DFT results

At the r²SCAN level, tetragonal HfPt9Al2 in P4/mmm, No. 123 shows a ρ × λ (worst axis) of 18.6 ×10⁻¹⁶ Ω m².

According to r²SCAN, TaFeNi2 in P4/mmm has a ρ × λ (worst axis) of 17.4 ×10⁻¹⁶ Ω m² and a transport spin polarization Pt of -50 %.

According to r2SCAN+rVV10, rhombohedral Sr3La3YTe8 in R-3m, No. 166 has a ρ × λ (worst axis) of 38.8 ×10⁻¹⁶ Ω m².

According to r²SCAN, orthorhombic SrMg6In6 in Immm, No. 71 has a ρ × λ (worst axis) of 25.3 ×10⁻¹⁶ Ω m².

According to r²SCAN, tetragonal W2FeRh9 in P4/mmm, No. 123 has a ρ × λ (worst axis) of 16.0 ×10⁻¹⁶ Ω m².

According to r2SCAN+U, tetragonal CrAm2O4 in I4/mmm, No. 139 has a ρ × λ (worst axis) of 582 ×10⁻¹⁶ Ω m².

According to r²SCAN, monoclinic V4Ru3Pt2 in C2/m, No. 12 has a ρ × λ (worst axis) of 14.4 ×10⁻¹⁶ Ω m² and a transport spin polarization Pt of 12 %.

At the r²SCAN level, monoclinic Mg2RhAu6 in C2/m, No. 12 shows a ρ × λ (worst axis) of 14.4 ×10⁻¹⁶ Ω m².

According to r²SCAN, tetragonal AgIn12Bi3 in P4/mmm, No. 123 has a ρ × λ (worst axis) of 25.8 ×10⁻¹⁶ Ω m².

At the r²SCAN level, monoclinic MgAg3In in P21/c, No. 14 shows a ρ × λ (worst axis) of 17.4 ×10⁻¹⁶ Ω m².

At the r²SCAN level, monoclinic Sc2Nb4Sn3C3 in C2/c, No. 15 shows a ρ × λ (worst axis) of 38.8 ×10⁻¹⁶ Ω m².

According to r²SCAN, TiTaCo in Fmmm has a ρ × λ (worst axis) of 17.5 ×10⁻¹⁶ Ω m² and a transport spin polarization Pt of -8 %.

At the r²SCAN level, Sr5Bi3O12 in P-1 shows a ρ × λ (worst axis) of 928 ×10⁻¹⁶ Ω m².

At the r²SCAN level, orthorhombic FePt5Ga2 in Cmmm, No. 65 shows a ρ × λ (worst axis) of 37.4 ×10⁻¹⁶ Ω m².

According to r2SCAN+rVV10, orthorhombic Y4SiBr6 in Pbam, No. 55 has a ρ × λ (worst axis) of 755 ×10⁻¹⁶ Ω m².

According to r²SCAN, hexagonal BaZnAl in P-6m2, No. 187 has a ρ × λ (worst axis) of 58.8 ×10⁻¹⁶ Ω m² and a transport spin polarization Pt of -9 %.